Calculated properties

Within AM05, Al3GaC2O2 in Fmm2 (+1.6% uniaxial strain along [010]) (remark: doubtful) is found to have a one-third of the trace of the high-frequency dielectric tensor of 5.815 and an orientationally averaged refractive index in the long-wavelength limit of 2.411.
Within HLE16, Na2In2OSe3 in C2 (on the lattice of Na2Ga2OSe3) is found to have a one-third of the trace of the high-frequency dielectric tensor of 4.278 and an orientationally averaged refractive index in the long-wavelength limit of 2.068.
Within DFT (PBEsol), Cs4Sn3PbSb4 in P3m1 (remark: doubtful) is found to have a one-third of the trace of the high-frequency dielectric tensor of 14.75 and an orientationally averaged refractive index in the long-wavelength limit of 3.841.
Al2 As2 In1 P1 in I-4m2 was studied in DFT (PBEsol) (remark: doubtful), where its one-third of the trace of the high-frequency dielectric tensor equals 10.49, its orientation-averaged phonon thermal conductivity at room temperature equals 17.09 W/m-K, its lattice contribution to the thermal conductivity normal to the c axis at room temperature equals 19.92 W/m-K, its isotropic average of the lattice thermal conductivity tensor at room temperature in the absence of isotopic disorder equals 17.12 W/m-K and its orientationally averaged refractive index in the long-wavelength limit equals 3.238.
ordered Mg0.125Zn0.875O in P3m1 (+3% biaxial strain in the (0001) plane, other dimensions held) was studied in DFT (PBEsol) (remark: doubtful), where its one-third of the trace of the high-frequency dielectric tensor equals 4.918 and its orientationally averaged refractive index in the long-wavelength limit equals 2.218.
Al4Se5S in P1 was studied in DFT (PBEsol), where its one-third of the trace of the high-frequency dielectric tensor equals 6.197 and its orientationally averaged refractive index in the long-wavelength limit equals 2.489.
C4 Hf1 Si1 Ti2 in P3m1 (-0.8% biaxial strain in the (0001) plane) was studied in r2SCAN+D3(BJ)-ATM (remark: doubtful), where its one-third of the trace of the high-frequency dielectric tensor equals 14.35 and its orientationally averaged refractive index in the long-wavelength limit equals 3.789.
Within r2SCAN+D4, copper gallium bromide (CuGaBr4) in C2 is found to have a one-third of the trace of the high-frequency dielectric tensor of 3.808 and an orientationally averaged refractive index in the long-wavelength limit of 1.951.
Ga1 La1 O1 S1 Se1 in P2_1/m was studied in DFT (r2SCAN), where its one-third of the trace of the high-frequency dielectric tensor equals 6.745 and its orientationally averaged refractive index in the long-wavelength limit equals 2.597.
Al1 In1 S3 Se1 Zn1 in P1 was studied in DFT (PBEsol), where its one-third of the trace of the high-frequency dielectric tensor equals 6.195 and its orientationally averaged refractive index in the long-wavelength limit equals 2.489.
Within DFT (r2SCAN), O3 Sb1 Y1 in R3m is found to have a one-third of the trace of the high-frequency dielectric tensor of 3.691, an orientationally averaged refractive index in the long-wavelength limit of 1.921 and an optical anisotropy Δn (ne − no) of -0.070.
LN-type zinc metastannate (+2.25% uniaxial strain along [0001]) was studied in DFT (PBEsol) (remark: doubtful), where its one-third of the trace of the high-frequency dielectric tensor equals 4.997 and its orientationally averaged refractive index in the long-wavelength limit equals 2.235.
lithium niobite in R3m was studied in DFT (r2SCAN), where its one-third of the trace of the high-frequency dielectric tensor equals 8.159 and its orientationally averaged refractive index in the long-wavelength limit equals 2.857.
Within r2SCAN+D3(BJ), copper niobium oxide (CuNbO3) in C2/m (+1.6% biaxial strain in the (001) plane) (remark: doubtful) is found to have a one-third of the trace of the high-frequency dielectric tensor of 5.755 and an orientationally averaged refractive index in the long-wavelength limit of 2.399.
Sr2Ca2AsS2Cl in Imm2 was studied in DFT (PBEsol) (remark: doubtful), where its one-third of the trace of the high-frequency dielectric tensor equals 5.965 and its orientationally averaged refractive index in the long-wavelength limit equals 2.442.
Within DFT (r2SCAN), K2ScSbTe4 in P2/m is found to have a one-third of the trace of the high-frequency dielectric tensor of 9.264 and an orientationally averaged refractive index in the long-wavelength limit of 3.044.
Within DFT (PBEsol), Ag4Au2TaNbSe3S5 in Pm is found to have a one-third of the trace of the high-frequency dielectric tensor of 6.183 and an orientationally averaged refractive index in the long-wavelength limit of 2.487.
As1 Ba3 Cl3 in Pm-3m was studied in DFT (PBEsol) (remark: doubtful), where its one-third of the trace of the high-frequency dielectric tensor equals 5.431 and its orientationally averaged refractive index in the long-wavelength limit equals 2.330.
Cd2 In1 Li1 Se3 Te1 in Cm was studied in DFT (PBEsol) (remark: doubtful), where its one-third of the trace of the high-frequency dielectric tensor equals 7.197 and its orientationally averaged refractive index in the long-wavelength limit equals 2.683.
Within SOGGA11, potassium mercury selenide (K2HgSe2) in I4/mmm is found to have a one-third of the trace of the high-frequency dielectric tensor of 3.251 and an orientationally averaged refractive index in the long-wavelength limit of 1.803.
Al1 Li1 O8 Se2 in C2/m was studied in r2SCAN+D3(BJ), where its one-third of the trace of the high-frequency dielectric tensor equals 2.901 and its orientationally averaged refractive index in the long-wavelength limit equals 1.703.
Within r2SCAN+D3(BJ)-ATM, potassium lithium tin telluride (K2Li2SnTe4) in Fmm2 (+3.6% biaxial strain in the (001) plane, other dimensions held) is found to have a one-third of the trace of the high-frequency dielectric tensor of 5.423 and an orientationally averaged refractive index in the long-wavelength limit of 2.329.
Mg4InGaNb2N8 in Pm was studied in r2SCAN+D3(BJ)-ATM, where its one-third of the trace of the high-frequency dielectric tensor equals 5.396 and its orientationally averaged refractive index in the long-wavelength limit equals 2.323.
cesium cadmium gallium selenide (CsCd2GaSe4) in I-42m was studied in r2SCAN+D3(BJ)-ATM (remark: doubtful), where its one-third of the trace of the high-frequency dielectric tensor equals 7.013 and its orientationally averaged refractive index in the long-wavelength limit equals 2.648.
Within r2SCAN+D3(BJ), calcium bismuth oxide (Ca2Bi2O7) in C2/m (on the lattice of Ca2V2O7) (remark: doubtful) is found to have a one-third of the trace of the high-frequency dielectric tensor of 4.600 and an orientationally averaged refractive index in the long-wavelength limit of 2.145.
ZnHfO3 in R-3 was studied in r2SCAN+D3(BJ)-ATM, where its one-third of the trace of the high-frequency dielectric tensor equals 4.331, its orientationally averaged refractive index in the long-wavelength limit equals 2.081 and its optical anisotropy Δn (ne − no) equals -0.121.
Within DFT (r2SCAN), Li2 Sb1 Se3 Te1 Y1 in Pm is found to have a one-third of the trace of the high-frequency dielectric tensor of 8.823 and an orientationally averaged refractive index in the long-wavelength limit of 2.970.
Within DFT (r2SCAN), Zn6S3TeSe2 in C2 is found to have a one-third of the trace of the high-frequency dielectric tensor of 6.192 and an orientationally averaged refractive index in the long-wavelength limit of 2.488.
cesium rubidium gallium sulfide (CsRbGa2S4) in C2 was studied in DFT (PBEsol), where its one-third of the trace of the high-frequency dielectric tensor equals 3.921 and its orientationally averaged refractive index in the long-wavelength limit equals 1.980.
Within DFT (r2SCAN), Ac3 Lu1 O4 Se2 in Cm is found to have a one-third of the trace of the high-frequency dielectric tensor of 4.896 and an orientationally averaged refractive index in the long-wavelength limit of 2.213.
Within DFT-LDA, beryllium selenide (BeSe2) in Pa-3 (remark: doubtful) is found to have a one-third of the trace of the high-frequency dielectric tensor of 13.13 and an orientationally averaged refractive index in the long-wavelength limit of 3.624.
Within DFT (PBEsol), rubidium cesium iridium chloride (Rb2CsIrCl6) in I4/m is found to have a one-third of the trace of the high-frequency dielectric tensor of 3.057, an orientationally averaged refractive index in the long-wavelength limit of 1.748 and an optical anisotropy Δn (ne − no) of 0.010.